formula  system  method  remark  nuclear quadrupole coupling constant C_Q of ¹⁷O [MHz]  EFG asymmetry parameter η
non-crystalline InGaZnO4 formed by cooling at 270 kelvin per picosecond  O atom (bonded to 1 Ga and 3 Zn at 1.84 to 2.17 Å), quenched sample no. 7, free of defects  r2SCAN  such values missed their lab check; a learned potential made the glass  -3.60  0.06